First-principles data

Zr3Co2Ga4 (space group C2/m) by DFT (r2SCAN) → Zr 4d contribution to N(EF) in states per eV per Zr atom 0.67, Co 3d contribution to N(EF) in states per eV per Co atom 0.56, Ga 4s contribution to N(EF) in states per eV per Ga atom 0.011, Ga 4p contribution to N(EF) in states per eV per Ga atom 0.16
ordered W0.5Mo0.5C (space group Imm2) by DFT (r2SCAN) → W 5d contribution to N(EF) in states per eV per W atom 0.067, Mo 4d contribution to N(EF) in states per eV per Mo atom 0.086, C 2p contribution to N(EF) in states per eV per C atom 0.010
Y3Sc4S8 (space group C2/m) by DFT (r2SCAN) → Y 4d contribution to N(EF) in states per eV per Y atom 0.48, Sc 3d contribution to N(EF) in states per eV per Sc atom 0.88, S 3p contribution to N(EF) in states per eV per S atom 0.058
LaPt (space group Cmcm) by DFT (r2SCAN) → La 5d contribution to N(EF) in states per eV per La atom 0.92, La 4f contribution to N(EF) in states per eV per La atom 0.093, Pt 5d contribution to N(EF) in states per eV per Pt atom 0.12